Q: What does DFT-PBEsol give for LaYO3 (lanthanum yttrium oxide) (P3m1, No. 156) (-1.2% biaxial strain in the (0001) plane)?
A: The energy relative to the unstrained structure is 3.664 meV per atom and the average of the two in-plane principal stresses (tension taken as positive) is -3.270 GPa.

Task: estimate the DFT-PBE result for HfNb3O8 (hafnium niobium oxide) (Immm, No. 71).
Answer: maximum first-shell O–neighbour separation r_max 2.103 Å

Task: estimate the rev-vdW-DF2 result for CuFeI4 (copper iron iodide) (Cm, No. 8) (-1.5% biaxial strain in the (001) plane).
Answer: volume 29.5 Å3/atom

Q: What does GFN1-xTB (tight binding) give for ordered MoS0.5Se1.5 (P-3m1, No. 164) (-0.75% biaxial strain in the (0001) plane) (remark: doubtful: it relaxed to a cell whose proportions differ from the given one's by over 8%)?
A: The volume is 19.4 Å3/atom.